Computed values

formula; system; theory; remark; result
4H-SiC:Tl (P63mc, [Tl] = 3.0×10²¹ cm⁻³, 6.25% of Si sites); periodically repeated neutral dopants, h site coordinated by 4 C, r2SCAN lattice constants of the pristine host, site symmetry 3m, no SOC; TASK on r2SCAN geometries; "not checked against measurements; another form is close in energy, and other methods may prefer it; its carriers are neither clearly free nor bound; the valence band edge is ill-defined"; "ΔE_VBM (doped − undoped, lowest sublevel, maj. spin) -0.306 eV; spectral wt. (lowest VB-edge sublevel, maj. spin) 60 %; doping-induced energy shift of the second-lowest VBM sublevel, majority spin 0.646 eV; majority-spin spectral weight of the second-lowest level of the split valence band edge 29 %"
cadmium-doped AlAs (F-43m) with a dopant concentration of 3.4×10²⁰ atoms/cm³ (1.56% of the aluminum replaced); regularly spaced neutral dopants, constrained to the pristine r2SCAN cell, no SO coupling; r2SCAN; "not checked against measurements; its carriers are neither clearly free nor bound; the valence band edge is ill-defined"; "energy shift upon doping of the lowest component of the split valence band maximum -0.202 eV; weight of the lowest split VBM level in the spectral function 26 %; energy shift upon doping of the second-lowest component of the split valence band maximum 0.114 eV; spectral weight carried by the second-lowest component of the split valence band maximum 72 %"
1.56 at.% V-substituted Si (Fd-3m, impurity density 7.7×10²⁰ cm⁻³); regularly spaced neutral dopants, constrained to the pristine r2SCAN cell, no SO coupling; TASK on r2SCAN geometries; "not checked against measurements; its carriers are neither clearly free nor bound; the valence band edge is ill-defined"; "ΔE on doping, lowest split VBM level (minority spin) -0.589 eV; minority-spin spectral weight of the lowest VBM sublevel 14 %; doping-induced energy shift of the second-lowest VBM sublevel, minority spin 0.109 eV; minority-spin spectral weight carried by the second-lowest level arising from the splitting of the valence band maximum (VBM) 81 %"
In₂O₃ in the Ia-3 structure with 3.12% substitution of In by Bi (9.5×10²⁰ cm⁻³); ordered neutral dopants, site CN = 6 (O neighbors), undoped-host lattice (r2SCAN), site sym. -3, w/o SOC; HSE06 on r2SCAN geometries; "not checked against measurements; another form is close in energy, and other methods may prefer it"; "energy shift upon doping of the lowest component of the split valence band maximum -0.048 eV; weight of the lowest split VBM level in the spectral function 48 %; energy shift upon doping of the second-lowest component of the split valence band maximum -0.002 eV; spectral weight carried by the second-lowest component of the split valence band maximum 48 %"